{"compound": "hydroxylated α-cristobalite SiO2(101) (single silanols, 4.9 OH/nm²)", "system": "adsorbed product of the step O-H* + SbBr3 → O-SbBr2* + HBr, surface coverage 0.61 nm⁻²", "method": "r2SCAN on r2SCAN+rVV10 geometries", "remark": "the product may have lower forms", "E_vac(with adsorbate) − E_vac(without adsorbate) [eV]": 0.09}